Calculated properties

Q: What does detailed balance with unit sticking on rev-vdW-DF2 give for SiHF3 adsorbed on Mo(321) (remark: this method missed its lab check on binding energies; some starts fell apart, so it may be short-lived)?
A: The log10 of the desorption rate constant in s⁻¹ (200 °C) is 12.1, the log10 of the desorption rate constant in s⁻¹ (300 °C) is 12.6 and the log10 of the desorption rate constant in s⁻¹ (400 °C) is 12.9.

Q: What does detailed balance with unit sticking on r2SCAN+rVV10//rev-vdW-DF2 give for SiBr2Cl2 adsorbed on Si-terminated hexagonal MoSi2(10-11) (remark: the same calculation in rev-vdW-DF2 missed its lab check on binding energies)?
A: The log10 of the desorption rate constant in s⁻¹ (200 °C) is 12.1, the log10 of the desorption rate constant in s⁻¹ (300 °C) is 12.9 and the log10 of the desorption rate constant in s⁻¹ (400 °C) is 13.4.